## magnesium cobalt sulfide (space group Fd-3m)
DD-r2SCANH results
energy by which the lowest direct gap exceeds the band gap with the DD-r2SCANH functional: 0.45 eV

## calcite-type indium(III) borate (space group R-3c)
DD-r2SCANH with spin-orbit coupling results
energy by which the lowest direct gap exceeds the band gap with the DD-r2SCANH functional: 0.51 eV

## CaMgP8 (space group P-1)
DD-r2SCANH results
energy by which the lowest direct gap exceeds the band gap with the DD-r2SCANH functional: 0.28 eV

## ScSe3Y (space group Fddd)
DD-r2SCANH with spin-orbit coupling results
energy by which the lowest direct gap exceeds the band gap with the DD-r2SCANH functional: 0.12 eV

## chalcopyrite CuGaSe2 (space group I-42d)
DD-r2SCANH with spin-orbit coupling results
energy by which the lowest direct gap exceeds the band gap with the DD-r2SCANH functional: 0.00 eV

## Ca3CuGa2P3S (space group R3m)
DD-r2SCANH with spin-orbit coupling results
energy by which the lowest direct gap exceeds the band gap with the DD-r2SCANH functional: 0.58 eV

## CuGaHfS3 (space group Cmcm)
DD-r2SCANH with spin-orbit coupling results
energy by which the lowest direct gap exceeds the band gap with the DD-r2SCANH functional: 0.05 eV

## Cl4HgLi2 (space group Fd-3m)
DD-r2SCANH with spin-orbit coupling results
energy by which the lowest direct gap exceeds the band gap with the DD-r2SCANH functional: 0.00 eV

## potassium orthomolybdate (space group C2/m)
DD-r2SCANH with spin-orbit coupling results
energy by which the lowest direct gap exceeds the band gap with the DD-r2SCANH functional: 0.14 eV

## Li3B3Te2O12 (space group Ia-3d)
DD-r2SCANH with spin-orbit coupling results
energy by which the lowest direct gap exceeds the band gap with the DD-r2SCANH functional: 0.00 eV

## BaHLuO2 (space group P3_1)
DD-r2SCANH with spin-orbit coupling results
energy by which the lowest direct gap exceeds the band gap with the DD-r2SCANH functional: 0.07 eV

## CuGa3P2Se2 (space group P-4m2)
DD-r2SCANH with spin-orbit coupling results
energy by which the lowest direct gap exceeds the band gap with the DD-r2SCANH functional: 0.00 eV

## S6Sn2Zr (space group P-31m)
DD-r2SCANH with spin-orbit coupling results
energy by which the lowest direct gap exceeds the band gap with the DD-r2SCANH functional: 0.23 eV

## CuAl2PN4 (space group I-42m)
DD-r2SCANH with spin-orbit coupling results
energy by which the lowest direct gap exceeds the band gap with the DD-r2SCANH functional: 1.05 eV

## coesite (silicon(IV) oxide)
DD-r2SCANH results
energy by which the lowest direct gap exceeds the band gap with the DD-r2SCANH functional: 0.20 eV

## Li2MgSe2 (space group P4_2/nmc)
DD-r2SCANH with spin-orbit coupling results
energy by which the lowest direct gap exceeds the band gap with the DD-r2SCANH functional: 0.00 eV

## LiSbO3 (space group C2/m)
DD-r2SCANH with spin-orbit coupling results
energy by which the lowest direct gap exceeds the band gap with the DD-r2SCANH functional: 0.11 eV

## Be3HgTe4 (space group I-42m)
DD-r2SCANH with spin-orbit coupling results
energy by which the lowest direct gap exceeds the band gap with the DD-r2SCANH functional: 0.40 eV

## BaLiSb (space group P6_3/mmc)
DD-r2SCANH with spin-orbit coupling results
energy by which the lowest direct gap exceeds the band gap with the DD-r2SCANH functional: 0.17 eV

## barium metatantalate (space group P-31m)
DD-r2SCANH with spin-orbit coupling results
energy by which the lowest direct gap exceeds the band gap with the DD-r2SCANH functional: 0.18 eV

## orthorhombic lithium selenoindate
DD-r2SCANH with spin-orbit coupling results
energy by which the lowest direct gap exceeds the band gap with the DD-r2SCANH functional: 0.00 eV

## SnGe2Si (space group I-42d)
DD-r2SCANH with spin-orbit coupling results
energy by which the lowest direct gap exceeds the band gap with the DD-r2SCANH functional: 0.12 eV

## As3NaO12Ti2 (space group R-3c)
DD-r2SCANH with spin-orbit coupling results
energy by which the lowest direct gap exceeds the band gap with the DD-r2SCANH functional: 0.00 eV

## samarium(III) oxyiodide (space group P4/nmm)
DD-r2SCANH results
remark: 4f levels left out
energy by which the lowest direct gap exceeds the band gap with the DD-r2SCANH functional: 0.25 eV